RPBE//r²SCAN+rVV10 gives MoOCl4 adsorbed on W(110), with half a layer of O in threefold hollows (2×1) (1.13 nm² cell) (remark: not checked against measurements; a structure isn't fully relaxed; includes a rearrangement of the surface) a molecular adsorption energy, E(surface + molecule) − E(surface) − E(molecule) of -0.16 eV.
HSE06-D3(BJ)//r²SCAN+rVV10 predicts that dicarbonyl(cyclopentadienyl)cobalt adsorbed on a full inhibitor layer of acetic acid (bound by AcOH + OH* → C2H3O2* + H2O; 3.4 per nm²) on a-SiO₂ with an OH site density of 4.1 sites/nm² (in-plane cell area 1.45 nm²) (remark: not checked against measurements; one patch of a glass that a learned potential made; the slab has a lower form) has a molecular adsorption energy, E(surface + molecule) − E(surface) − E(molecule) of -0.66 eV.
r²SCAN+rVV10 predicts that diethylzinc adsorbed on a full inhibitor layer of butanethiol (bound by BuSH → C4H9S* + ½ H2; 5.6 per nm²), less one molecule per cell, on clean TiN(100) surface (in-plane cell area 1.78 nm²) (remark: not checked against measurements; the reference layer relaxed to a lower form) has a molecular adsorption energy, E(surface + molecule) − E(surface) − E(molecule) of -0.51 eV.
rev-vdW-DF2//r²SCAN+rVV10 gives tetrakis(dimethylamido)hafnium adsorbed on a full inhibitor layer of aniline (bound by aniline → C6H6N* + H*; 1.7 per nm²), less one molecule per cell, on clean, unfunctionalized surface of amorphous HfO₂ (in-plane cell area 1.19 nm²) (remark: not checked against measurements; one patch of a glass that a learned potential made; the reference layer relaxed to a lower form) a molecular adsorption energy, E(surface + molecule) − E(surface) − E(molecule) of -2.56 eV.
rev-vdW-DF2//r²SCAN+rVV10 predicts that RuO4 adsorbed on bare Cu(100) (1.01 nm² cell) (remark: this method missed its lab check on desorption) has a molecular adsorption energy, E(surface + molecule) − E(surface) − E(molecule) of -2.63 eV.
r²SCAN+rVV10 predicts that bis(cyclopentadienyl)dimethylhafnium adsorbed on a full inhibitor layer of (dimethylamino)trimethylsilane (bound by SiMe3(NMe2) → SiC5H14N* + ½ H2; 1.9 per nm²) on bare Ru(0001) (1.57 nm² cell) (remark: not checked against measurements) has a molecular adsorption energy, E(surface + molecule) − E(surface) − E(molecule) of -0.63 eV.
rev-vdW-DF2//r²SCAN+rVV10 predicts that HfCl4 adsorbed on a full inhibitor layer of butanethiol (bound by BuSH → C4H9S* + H*; 3.6 per nm²), less one molecule per cell, on clean CoSi₂(111) surface with Si-Co-Si trilayer termination (in-plane cell area 1.10 nm²) (remark: not checked against measurements) has a molecular adsorption energy, E(surface + molecule) − E(surface) − E(molecule) of -0.57 eV.
rev-vdW-DF2//r²SCAN+rVV10 gives HfCl4 adsorbed on a full inhibitor layer of (3-aminopropyl)triethoxysilane (bound by APTES → SiC9H22NO3* + H*; 1.7 per nm²), less one molecule per cell, on a-Si₃N₄ surface bearing 4.3 NH₂ groups and 4.3 NH groups per nm² (in-plane cell area 1.16 nm²) (remark: not checked against measurements; one patch of a glass that a learned potential made; the slab has a lower form) a molecular adsorption energy, E(surface + molecule) − E(surface) − E(molecule) of -2.10 eV.
r²SCAN+rVV10 predicts that bis(acetylacetonato)dicarbonylruthenium adsorbed on native cobalt oxide, modelled as wurtzite CoO(0001) with 5.7 bridging OH/nm² (in-plane cell area 1.40 nm²) (remark: not checked against measurements; a lower, reacted state exists) has a molecular adsorption energy, E(surface + molecule) − E(surface) − E(molecule) of -1.05 eV.
ωB97M-V//r²SCAN+rVV10 predicts that GaCl3 adsorbed on a full inhibitor layer of aniline (bound by aniline + OH* → C6H6N* + H2O; 4.5 per nm²) on a-Al₂O₃ with an OH site density of 7.2 sites/nm² (in-plane cell area 1.11 nm²) (remark: not checked against measurements; one patch of a glass that a learned potential made; the slab has a lower form) has a molecular adsorption energy, E(surface + molecule) − E(surface) − E(molecule) of -0.57 eV.